When Pd3Si2 (R-3m) (-1.2% biaxial strain in the (0001) plane) is calculated with TM, the average DOS within approximately ±0.2 eV of the Fermi level is 0.457 states/eV per atom and the mean in-plane stress (negative in compression) is -3.770 GPa.
We ran r2SCAN+SOC on Zr2MgC (No. 166) (on the lattice of MgTi2C) and found that its average DOS within approximately ±0.2 eV of the Fermi level is 0.310 states/eV per atom and its mean Fermi velocity ⟨vF⟩ is 4.047 10⁵ m/s.
When ordered In0.5Ga0.5Te (No. 166) is calculated with r2SCAN+D4, the average DOS within approximately ±0.2 eV of the Fermi level is 0.418 states/eV per atom and the mean Fermi velocity ⟨vF⟩ is 8.889 10⁵ m/s.
When ZrScP (No. 129) (on the lattice of ScTiP) is calculated with rVV10, the average DOS within approximately ±0.2 eV of the Fermi level is 0.772 states/eV per atom.